MoWTe$_{4}$ (Pmma) by r2SCAN meta-GGA (remark: doubtful) => ε$_{∞}$ (isotropic average) 15.47
ordered InTe0.25Se0.25S0.5 (P3m1), under biaxial strain of +1.5% in the (0001) plane by PBE+D3(BJ) => a-axis lattice constant 4.097 Å, cell parameter along the c axis 16.32 Å, crystal density 5.109 g/cm3, average nearest-neighbor distance ⟨d$_{NN}$⟩ 2.663 Å, shortest S–neighbor distance in the first coordination shell 2.592 Å, d$_{max}$ from S to its first coordination shell 2.593 Å
Pd3Bi2AlI2 (I-4m2) by vdW-DF-cx => density of states within about 0.2 eV of the Fermi energy 0.385 states/eV per atom
SnHf$_{2}$GeO$_{8}$ (Cmmm), +0.5% biaxial strain in the (001) plane by DFT (PBE) => calculated E$_{g}$ 1.81 eV
ilmenite-type cadmium titanate by DFT (PBE) => crystal density 5.643 g/cm3, average nearest-neighbor distance ⟨d$_{NN}$⟩ 1.966 Å, a-axis lattice constant 5.303 Å, cell parameter along the c axis 15.10 Å, average of the 6 shortest interatomic distances from the Cd site 2.354 Å; vs observed: density = 5.8 g/cm³ (ilmenite), a = 5.26, c = 14.94 Å (E2_2 (ilmenite type))
AlGa$_{2}$SbAs$_{2}$ (P3m1) by PBE+SOC (remark: doubtful: it includes the strain energy of another functional's geometry) => formation enthalpy -0.29 eV atom⁻¹
PbGe (I$\bar{4}$m2) by r2SCAN meta-GGA => formation enthalpy 0.34 eV atom⁻¹
Al$_{2}$ScLaO$_{6}$ (Imm2), +1.5% uniaxial strain along [001] by PET-OMat-S (machine-learned potential) => strain energy per atom 2.261 meV atom⁻¹, stress along the uniaxial loading direction (positive for tension) 4.540 GPa